When monoclinic Zn2MnO3 in #9 is calculated with HSE, the calculated max. energy gap near E_F is 1.836 eV, the calculated E_gap (HOMO-LUMO) is 1.836 eV and the largest local magnetic moment (spin contribution) is 4.472 μ_B.
We ran GGA-PBEsol on monoclinic CuRbTe3 (001) in #15 (slab thickness = 3.8 Å) and found that its CBM depth below vacuum is 4.19 eV.
When In_Cu^{0} in trigonal Sn4In2CuAu in #156 (32-atom simulation cell) is calculated with HSE (remark: doubtful: the cell, or its vacuum, may be too small for this result), the D(E) averaged from about 0.4 eV below to about 0.4 eV above E_F is 0.359 states/eV per atom.
We ran GGA-PBEsol on orthorhombic Cu2BaTe2 (010) in #62 (slab thickness = 8.8 Å) and found that its CBM depth below vacuum is 2.83 eV.
We ran TM on orthorhombic BiPd4As3 (010) in #44 (slab thickness = 6.0 Å) (remark: doubtful: it includes the strain energy of another functional's geometry) and found that its E_surf is 1.34 J/m2.
We ran r²SCAN on hexagonal Fe2Yb (10-10) in #194 (slab thickness = 4.3 Å) (remark: doubtful: it includes the strain energy of another functional's geometry) and found that its E_surf is 0.70 J/m2.
We ran GGA-PBEsol on hexagonal Bi2TiZr6 in #189 and found that its ΔE_f is -0.28 eV per atom.
When Ge_Ni in L12 Ni3Mn (on 1 of 24 sublattice sites) is calculated with DFT-LDA, the D(E) averaged from about 0.4 eV below to about 0.4 eV above E_F is 1.153 states/eV per atom, the spin polarisation near the Fermi level is 25.64 % and the largest local magnetic moment (spin contribution) is 3.019 μ_B.
When Gd_Ti in anatase TiO2 (on 1 of 10 sublattice sites) is calculated with r2SCAN+SOC, the net spin magnetisation per cell is 5.976 μ_B, the largest local magnetic moment (spin contribution) is 6.684 μ_B and the magnitude of the largest atomic orbital magnetic moment is 0.023 μ_B.
When Cs_Rb in tetragonal LiRbTe in #129 (on 1 of 16 sublattice sites) is calculated with r²SCAN, the lattice parameter a is 4.966 Å, the unit-cell edge length c is 7.981 Å, the average of the 14 shortest interatomic distances from the doping site is 3.961 Å and the change in average atomic volume is 0.672 %.
When hexagonal Co5Mo (10-10) in #189 (slab thickness = 7.5 Å) is calculated with r2SCAN+SOC, the D(E) averaged from about 0.2 eV below to about 0.2 eV above E_F is 1.052 states/eV per atom, the largest local magnetic moment (spin contribution) is 1.865 μ_B and the magnitude of the largest atomic orbital magnetic moment is 0.089 μ_B.
When monoclinic AlLiSiGeO6 in #3 is calculated with DD-RSH-CAM, the calculated band gap is 9.11 eV.